DFT results

## Co3FePd (space group P2_1/m, #11)
EAM (force field) results
remark: without LO-TO splitting
highest zone-center phonon frequency: 279 cm⁻¹

## AlAs2Ga2P (space group P3m1, #156)
HSE results
calculated smallest direct gap: 1.601 eV
hole mass (harmonic mean over directions): 0.240 m_e

## AgAu3Ba2Mg2Zn2 (space group C2, #5)
r²SCAN results
density of states within about 0.2 eV of the Fermi level: 0.423 states/eV per atom

## Pt10TaTi (space group Pmmm, #47)
r²SCAN results
volume: 15.4 Å³ per atom

## Hf4CO (space group Imma)
AM05 results
density of states within about 0.4 eV of the Fermi level: 0.589 states/eV per atom

## Al4LiMg (space group F-43m, #216)
GGA-PBEsol results
remark: without LO-TO splitting
highest zone-center phonon frequency: 443 cm⁻¹

## CoAgAl2 (space group Fm-3m), at 7.5 GPa
r²SCAN results
lattice constant a: 5.921 Å
density: 7.063 g/cm³
mean distance to the nearest neighbour: 2.564 Å
shortest distance from Al to its first shell of neighbours: 2.564 Å
longest distance from Al to its first shell of neighbours: 2.564 Å
change in volume: -4.418 %

## sodium bismuth titanate (space group C2/m, #12)
r²SCAN results
shear modulus (Hill average): 39.36 GPa
Young's modulus (Hill average): 99.88 GPa
energy relative to the C2/c structure: 15.01 meV/atom
Poisson's ratio (Hill average): 0.269
longitudinal speed of sound in a polycrystal: 5.197 km/s

## PtO2 (space group Pa-3)
MVS results
mean electron effective mass: 0.58 electron masses

## D022 Ni3V
HISS results
calculated band gap: 0.00 eV

## B2Co3Ta (space group P6/mmm, #191)
LDA results
calculated band gap: 0.00 eV

## C40 TaSi2 (space group P6422), +1.5% biaxial strain in the (0001) plane, other dimensions held
r²SCAN results
density of states within about 0.2 eV of the Fermi level: 0.322 states/eV per atom
energy relative to the unstrained cell: 8.943 meV/atom
mean in-plane stress, positive in tension: 6.417 GPa